Y3Fe2Si4 (C2/m) / r²SCAN / average atomic basin volume of yttrium from Bader analysis: 15.3 Å^3 / average atomic basin volume of iron from Bader analysis: 15.3 Å^3 / average atomic basin volume of silicon from Bader analysis: 21.9 Å^3
C17H13NO2 (P21) / r2SCAN+rVV10 / electric field gradient (EFG) Vzz at nitrogen nuclei: -9.25 ×10²¹ V/m² / N quadrupolar asymmetry parameter ηQ: 0.24 / N NQCC (absolute value): 4.57 MHz / highest nuclear quadrupole resonance frequency of nitrogen: 3.70 MHz
Y6RhGa2 (P-62m) / r²SCAN / enthalpy of formation: -0.54 eV/atom
Y2GeSb (Cmcm) / r2SCAN+rVV10 / plasma energy: 2.55 eV / root mean square (RMS) electron velocity on the Fermi surface: 4.43 ×10⁵ m/s / electrical resistivity times electron MFP: 35.8 ×10⁻¹⁶ Ω m² / minimum plasma frequency: 1.68 eV / highest plasma frequency ωp in any direction: 3.35 eV / resistivity–mean free path product along the best axis: 19.8 ×10⁻¹⁶ Ω m²
ZnFeSn2O6 (P1) / r2SCAN+U / effective hole mass along a direction 20 degrees from the crystallographic b axis: 32 m0
NbPd5Ag2 (I4/mmm) / r²SCAN (remark: metallic, and in good metals electrons carry most of the heat) / B/G: 2.72 / compressional wave velocity: 4.68 km s⁻¹ / shear wave velocity: 2.32 km s⁻¹ / average sound velocity: 2.61 km s⁻¹ / Debye temperature (ΘD): 310 K / κph,min: 0.83 W/(m·K)
HfNiC (P-62m) / r²SCAN / absorptive part of the interband relative permittivity at 0.5 eV: 53 / absorptive part of the interband relative permittivity at 0.75 eV: 27 / absorptive part of the interband relative permittivity at 1 eV: 22 / absorptive part of the interband relative permittivity at 1.25 eV: 24 / absorptive part of the interband relative permittivity at 1.5 eV: 23 / absorptive part of the interband relative permittivity at 2 eV: 13
PdCuAu6 (P4/mmm) / r²SCAN / reflectivity (450 nm): 51 % / reflectivity (550 nm): 56 % / reflectivity (633 nm): 63 % / reflectivity (650 nm): 65 %